Simulation summary

Task: estimate the r²SCAN+rVV10//rev-vdW-DF2 result for the volatilization of 2 formula units of crystalline HgI2 as one Hg2I4 molecule (layered crystal, P42/nmc, 2 formula units in the primitive cell) (remark: the same calculation in rev-vdW-DF2 missed its lab check on differences between like compounds; the volume may be wrong, to judge by measurements).
Answer: E_sub (no ZPE or thermal corrections) 149.9 kJ/mol and enthalpy change on sublimation at 298 K 144.8 kJ/mol

Q: What does PBE0-D4//rev-vdW-DF2 give for solid Eu(diglyme)(hfac)3 (P21/c molecular crystal, primitive cell of 4 formula units, disorder represented by an ordered model) (remark: the same calculation in rev-vdW-DF2 missed its lab check on differences between like compounds)?
A: The E_sub (no ZPE or thermal corrections) is 123.2 kJ/mol, the sublimation enthalpy at 298 K from the static energy with a −2RT correction is 118.3 kJ/mol and the dispersion component (D4) of the static energy of sublimation is 139.5 kJ/mol.

Task: estimate the r²SCAN-D4//rev-vdW-DF2 result for the sublimation 1/2 Ta2(C3H9NSi)2(NMe2)6(s) → TaC9H27N4Si(g) (C3H9NSi has SMILES C[Si](C)(C)[N-2]) (crystalline molecular solid, P-1 symmetry, primitive-cell Z = 6) (remark: the same calculation in rev-vdW-DF2 missed its lab check on differences between like compounds).
Answer: E_sub (no ZPE or thermal corrections) 123.9 kJ/mol and sublimation enthalpy at 298 K from the static energy with a −2RT correction 119.0 kJ/mol

Task: estimate the r²SCAN-D4//rev-vdW-DF2 result for solid Zr(C11H19O2)4 (C11H19O2 has SMILES CC(C)C(=O)C=C([O-])CC(C)(C)C) (molecular crystal, sp. gr. C2/c, Z(primitive) = 2, assumed isotypic with the Hf analogue) (remark: the same calculation in rev-vdW-DF2 missed its lab check on differences between like compounds).
Answer: E_sub (no ZPE or thermal corrections) 170.0 kJ/mol, enthalpy change on sublimation at 298 K 168.0 kJ/mol and dispersion component (D4) of the static energy of sublimation 131.8 kJ/mol

Task: estimate the PBE0-D4//rev-vdW-DF2 result for solid Gd(hmds)(C5Me5)2 (molecular crystal, sp. gr. P-3, Z(primitive) = 6, assumed isotypic with the La analogue) (remark: the same calculation in rev-vdW-DF2 missed its lab check on differences between like compounds).
Answer: E_sub (no ZPE or thermal corrections) 121.5 kJ/mol, sublimation enthalpy at 298 K from the static energy with a −2RT correction 116.5 kJ/mol and dispersion component (D4) of the static energy of sublimation 148.8 kJ/mol

Task: estimate the rev-vdW-DF2 result for solid AlBi(tBu)3(Et)3 (crystalline molecular solid, P21/c symmetry, primitive-cell Z = 4) (remark: this method missed its lab check on differences between like compounds; this functional's sublimation energies depend on the pseudopotentials).
Answer: E_sub (no ZPE or thermal corrections) 125.0 kJ/mol, sublimation enthalpy at 298 K from the static energy with a −2RT correction 120.1 kJ/mol, negative of the intermolecular contribution to the lattice energy (−U_inter) 127.4 kJ/mol and conformational energy change from the in-crystal to the relaxed gas-phase geometry -2.4 kJ/mol

Task: estimate the r²SCAN-D4//rev-vdW-DF2 result for solid Fe2(acac)3(hfac)2 (molecular crystal, space group P-1, 2 formula units per primitive cell, an ordered model of a disordered crystal) (remark: the same calculation in rev-vdW-DF2 missed its lab check on differences between like compounds).
Answer: E_sub (no ZPE or thermal corrections) 155.7 kJ/mol, sublimation enthalpy at 298 K from the static energy with a −2RT correction 150.8 kJ/mol and dispersion component (D4) of the static energy of sublimation 102.2 kJ/mol

Q: What does PBE0-D4//rev-vdW-DF2 give for solid Al(C9H15O2)3 (C9H15O2 has SMILES CCCCC(C(C)=O)=C(C)[O-]) (molecular crystal, space group P-1, 2 formula units per primitive cell, hypothetical packing copied from the Co analogue) (remark: the same calculation in rev-vdW-DF2 missed its lab check on differences between like compounds)?
A: The E_sub (no ZPE or thermal corrections) is 167.0 kJ/mol, the sublimation enthalpy at 298 K from the static energy with a −2RT correction is 162.0 kJ/mol and the dispersion component (D4) of the static energy of sublimation is 181.1 kJ/mol.

Q: What does rev-vdW-DF2 give for the sublimation Zr2(C7H17N2O)2(OiPr)6(s) → Zr2(C7H17N2O)2(OiPr)6(g) (C7H17N2O has SMILES CN(C)CC([O-])CN(C)C) (C2/c molecular crystal, primitive cell of 4 formula units, disorder represented by an ordered model) (remark: this method missed its lab check on differences between like compounds; this functional's sublimation energies depend on the pseudopotentials)?
A: The E_sub (no ZPE or thermal corrections) is 188.6 kJ/mol, the sublimation enthalpy at 298 K from the static energy with a −2RT correction is 183.7 kJ/mol, the negative of the intermolecular contribution to the lattice energy (−U_inter) is 195.4 kJ/mol and the conformational energy change from the in-crystal to the relaxed gas-phase geometry is -6.8 kJ/mol.

Q: What does PBE0-D4//rev-vdW-DF2 give for solid Fe(C5H4Cl)(C5H5) (C5H4Cl has SMILES Clc1cc[cH-]c1) (P21/c molecular crystal, primitive cell of 8 formula units, disorder represented by an ordered model) (remark: the same calculation in rev-vdW-DF2 missed its lab check on differences between like compounds)?
A: The E_sub (no ZPE or thermal corrections) is 77.8 kJ/mol, the sublimation enthalpy at 298 K from the static energy with a −2RT correction is 72.8 kJ/mol and the dispersion component (D4) of the static energy of sublimation is 83.2 kJ/mol.

Q: What does rev-vdW-DF2 give for the sublimation reaction 1/2 Yb2(C5H5)4(NH2)2(s) = YbC10H12N(g) (molecular crystal, space group I222) (remark: this method missed its lab check on differences between like compounds; this functional's sublimation energies depend on the pseudopotentials)?
A: The E_sub (no ZPE or thermal corrections) is 207.3 kJ/mol and the enthalpy change on sublimation at 298 K is 199.0 kJ/mol.

Q: What does PBE0-D4//rev-vdW-DF2 give for solid Os(C17H29)(CO)2H (C17H29 has SMILES CC(C)c1c[c-](C(C)C)c(C(C)C)c1C(C)C) (molecular crystal, space group C2/c, 4 formula units per primitive cell, hypothetical packing copied from the Ru analogue, an ordered model of a disordered crystal) (remark: the same calculation in rev-vdW-DF2 missed its lab check on differences between like compounds)?
A: The E_sub (no ZPE or thermal corrections) is 103.3 kJ/mol, the enthalpy change on sublimation at 298 K is 98.7 kJ/mol and the dispersion component (D4) of the static energy of sublimation is 114.9 kJ/mol.